Computed values

Within r2SCANh, Ca₂YNbO₆ (P2₁, no. 4) is found to have a calculated direct band gap of 5.27 eV, a volumetric mass density of 4.59 g/cm^3 and an energy relative to competing phases of 15 meV atom⁻¹.